formula, theory, remark, hop frequency per pathway in the easiest direction at 25 °C [s⁻¹], hop frequency per pathway in the easiest direction at 100 °C [s⁻¹], hop frequency per pathway in the easiest direction at 250 °C [s⁻¹], hop frequency per pathway in the easiest direction at 400 °C [s⁻¹]
Na/Cu(111) (single adatom), transition-state theory on RPBE with r2SCAN+rVV10's prefactor, "the same calculation in r2SCAN+rVV10 missed its lab check on barriers; a barrier under about 0.01 eV isn't resolved; only a scale, as the barrier is under 3 kT", 7e+11, 7.3e+11, 7.7e+11, 8e+11